At the r2SCAN+rVV10 level, monoclinic C13H13NO3S [#4] shows a C 2p orbital occupancy per atom of 2.9, a VBM-referenced center of mass of the occupied C 2p partial DOS of -4.59 eV, a H 1s orbital occupancy per atom of 0.7, a VBM-referenced center of mass of the occupied H 1s partial DOS of -5.52 eV, an O 2p orbital occupancy per atom of 4.6 and a VBM-referenced center of mass of the occupied O 2p partial DOS of -3.82 eV.
At the r2SCAN level, BaAm2Si2S8 [Cc] shows a S 3p orbital occupancy per atom of 4.7 and a VBM-referenced center of mass of the occupied S 3p partial DOS of -2.26 eV.
According to r2SCAN, trigonal thallium yttrium mercury fluoride TlYHgF6 [#149] has a Tl 6s orbital occupancy per atom of 1.9, a VBM-referenced center of mass of the occupied Tl 6s partial DOS of -1.53 eV, a Tl 6p orbital occupancy per atom of 0.3, a VBM-referenced center of mass of the occupied Tl 6p partial DOS of -2.83 eV, an Y 4d orbital occupancy per atom of 1.0 and a VBM-referenced center of mass of the occupied Y 4d partial DOS of -3.29 eV.
At the r2SCAN level, tetragonal lanthanum iron ruthenium phosphide LaFeRuP2 [#119] shows a La 5d orbital occupancy per atom of 2.2, a barycentre of the filled part of the La 5d band referenced to the Fermi energy of -2.94 eV, a La 4f orbital occupancy per atom of 0.2, a barycentre of the filled part of the La 4f band referenced to the Fermi energy of -1.89 eV, a Fe 3d orbital occupancy per atom of 7.0 and a barycentre of the filled part of the Fe 3d band referenced to the Fermi energy of -1.88 eV.
According to r2SCAN, monoclinic Y2Pd2Cu intermetallic [#12] has an Y 4d orbital occupancy per atom of 2.0, a barycentre of the filled part of the Y 4d band referenced to the Fermi energy of -2.27 eV, a Pd 4d orbital occupancy per atom of 9.3, a barycentre of the filled part of the Pd 4d band referenced to the Fermi energy of -3.25 eV, a Cu 3d orbital occupancy per atom of 9.7 and a barycentre of the filled part of the Cu 3d band referenced to the Fermi energy of -3.11 eV.
At the r2SCAN level, trigonal Y2ScZn3 intermetallic [#164] shows an Y 4d orbital occupancy per atom of 2.7, a barycentre of the filled part of the Y 4d band referenced to the Fermi energy of -1.78 eV, a Sc 3d orbital occupancy per atom of 1.9, a barycentre of the filled part of the Sc 3d band referenced to the Fermi energy of -1.44 eV, a Zn 3d orbital occupancy per atom of 9.9 and a barycentre of the filled part of the Zn 3d band referenced to the Fermi energy of -7.20 eV.
At the r2SCAN level, orthorhombic strontium nickel carbide SrNiC2 [#38] shows a Ni 3d orbital occupancy per atom of 8.8, a VBM-referenced center of mass of the occupied Ni 3d partial DOS of -1.87 eV, a C 2p orbital occupancy per atom of 3.4 and a VBM-referenced center of mass of the occupied C 2p partial DOS of -4.71 eV.
According to r2SCAN+U, monoclinic barium copper iron fluoride Ba2CuFe2F14 [#15] has a Ba 5p orbital occupancy per atom of 6.0, a VBM-referenced center of mass of the occupied Ba 5p partial DOS of -9.56 eV, a Cu 3d orbital occupancy per atom of 8.7, a VBM-referenced center of mass of the occupied Cu 3d partial DOS of -5.12 eV, a Fe 3d orbital occupancy per atom of 5.5 and a VBM-referenced center of mass of the occupied Fe 3d partial DOS of -5.74 eV.
According to r2SCAN+rVV10, K6YbBr8 [Fm-3m] has a K 3p orbital occupancy per atom of 5.8, a VBM-referenced center of mass of the occupied K 3p partial DOS of -15.96 eV, an Yb 5d orbital occupancy per atom of 1.0, a VBM-referenced center of mass of the occupied Yb 5d partial DOS of -5.49 eV, an Yb 4f orbital occupancy per atom of 14 and a VBM-referenced center of mass of the occupied Yb 4f partial DOS of -0.01 eV.
According to r2SCAN, Ti2NbAuC [P4/mmm] has a Ti 3d orbital occupancy per atom of 2.8, a barycentre of the filled part of the Ti 3d band referenced to the Fermi energy of -2.13 eV, a Nb 4d orbital occupancy per atom of 4.2, a barycentre of the filled part of the Nb 4d band referenced to the Fermi energy of -2.62 eV, an Au 5d orbital occupancy per atom of 9.5 and a barycentre of the filled part of the Au 5d band referenced to the Fermi energy of -5.03 eV.
According to r2SCAN+rVV10, hexagonal strontium platinum telluride SrPtTe [#194] has a Pt 5d orbital occupancy per atom of 9.3, a barycentre of the filled part of the Pt 5d band referenced to the Fermi energy of -3.55 eV, a Te 5s orbital occupancy per atom of 1.8, a barycentre of the filled part of the Te 5s band referenced to the Fermi energy of -13.10 eV, a Te 5p orbital occupancy per atom of 4.7 and a barycentre of the filled part of the Te 5p band referenced to the Fermi energy of -4.70 eV.
At the r2SCAN level, monoclinic Sc4Pd3Pt2 intermetallic [#12] shows a Sc 3d orbital occupancy per atom of 1.8, a barycentre of the filled part of the Sc 3d band referenced to the Fermi energy of -2.71 eV, a Pd 4d orbital occupancy per atom of 9.3, a barycentre of the filled part of the Pd 4d band referenced to the Fermi energy of -3.33 eV, a Pt 5d orbital occupancy per atom of 9.0 and a barycentre of the filled part of the Pt 5d band referenced to the Fermi energy of -3.83 eV.